DFT results

DFT (r2SCAN) gives MnIr$_{2}$Co (P4/mmm, No. 123) a lattice constant a of 3.873 Å and a lattice constant c of 3.547 Å.
DFT (LDA) gives Cs$_{2}$SnBr$_{2}$Cl$_{2}$I$_{2}$ (Fmmm, No. 69) a mean electron mass of 0.59 electron masses.
hybrid DFT (HSE06) gives the (010) surface of CaMg5Cu2 (Immm) (12.3 Å film) (remark: doubtful: it includes the strain energy of another functional's geometry) a surface energy of 0.79 J/m².
PBEsol+DMFT gives W substituting for Hf in HfCo2Ga (P63/mmc) (25% W) a largest lasting moment of a d shell in the paramagnet of 0.239 μB and a largest instantaneous moment of a d shell of 1.448 μB.
PET-MAD-S 1.6 (machine-learned potential) predicts that a neutral vacant nitrogen site (VN) (site 3 of 6) in Y$_{2}$Sc$_{3}$AlN$_{6}$ (Pm, No. 6) (24-site supercell, all Δμ = 0 relative to the elemental phases) has a defect formation energy of 4.27 eV.
DFT (PBEsol) predicts that a (010) film of GaAl$_{2}$N$_{3}$ (approximately 14 Å thick, {110} in cubic notation, with boron replacing the outermost aluminum) has a computed band gap of 1.94 eV.
rVV10 gives phosphorus replacing sulfur (PS) (next to 3 Pt) in Sn$_{2}$Pt$_{3}$S$_{2}$Se$_{8}$ (P3m1, No. 156) (site fraction 1/6) a substitution energy of 0.43 eV.
BEEF-vdW gives a (100) film of MgPtIn (about 14 Å thick, with tin in place of the outermost indium) a work function of 4.23 eV.
PBEsol+DMFT predicts that platinum replacing nickel (PtNi) (site 3 of 4) in PdNi$_{7}$ (P4/mmm, No. 123) (Pt doping level: 7.14%) has a largest lasting moment of a d shell in the paramagnet of 0.411 μB and a largest instantaneous moment of a d shell of 1.055 μB.
SG4 predicts that CsGeTaS$_{5}$ (100) (P$\bar{1}$, No. 2) (film 13.2 angstroms in thickness) (remark: doubtful: it includes the strain energy of another functional's geometry) has a surface energy of 0.21 J/m².
OFR2 gives indium replacing silicon (InSi) in CsKSiH$_{6}$ (F$\bar{4}$3m, No. 216) (site fraction 1/8) a computed widest gap near the Fermi level of 1.906 eV and a computed gap between filled and empty levels of 0.000 eV.
AM05 predicts that lead replacing indium (PbIn) in AgInTe$_{2}$ (Pna2$_{1}$, No. 33) (site fraction 1/8) (remark: doubtful) has a net spin moment of the cell of 0.454 μB and a largest spin moment on one atom of 0.047 μB.